bare anatase TiO2(101), reaction NH3 → NH2* + H* (dissociative adsorption), 1.16 nm² cell by r2SCAN+rVV10 => final length of the H-O bond formed in the reaction 0.98 Å, final length of the N-Ti bond formed in the reaction 1.93 Å